Computed values

Crystal & Symmetry & Functional & Result \\
\hline
InBS₃ & No. 148 & r2SCAN+rVV10 & density ρ 3.71 g/cm³; decomposition energy ΔE_d (compound minus competing phases) 79 meV atom⁻¹; cohesion energy 4.18 eV atom⁻¹ \\
barium titanium technetium oxide Ba₅Ti₂Tc₂O₁₃ & No. 63 & r2SCAN & density ρ 6.51 g/cm³; decomposition energy ΔE_d (compound minus competing phases) 0 meV atom⁻¹; cohesion energy 6.06 eV atom⁻¹ \\
intermetallic MnZn₂ & No. 139 & r2SCAN & density ρ 7.23 g/cm³; decomposition energy ΔE_d (compound minus competing phases) 27 meV atom⁻¹; cohesion energy 2.13 eV atom⁻¹; density of states at the Fermi energy 0.36 per eV per atom \\
intermetallic YNbCo & No. 139 & r2SCAN & density ρ 6.67 g/cm³; decomposition energy ΔE_d (compound minus competing phases) 160 meV atom⁻¹; cohesion energy 5.02 eV atom⁻¹; density of states at the Fermi energy 0.81 per eV per atom \\